surface reaction CHCHO_ads → HCO_ads + CH_ads over Ru(0001); harmonic transition-state theory on RPBE//rev-vdW-DF2; log10 of the forward rate constant in s⁻¹ at 200 °C 7.6; log10 of the forward rate constant in s⁻¹ at 300 °C 8.5; log10 of the forward rate constant in s⁻¹ at 400 °C 9.1; log10 of the reverse rate coefficient in s⁻¹ per surface site at 300 °C, for unit coverages of the reacting species 7.2